Calculated properties

## niobium molybdenum selenide (NbMoSe4) (space group P-6m2, no. 187), Ta on the Nb site, sublattice concentration 1/4
rev-vdW-DF2 results
lattice constant a: 3.377 Å
⟨dNN⟩ (dopant site, 6-fold coordination): 2.586 Å
volume change per atom: 0.036 %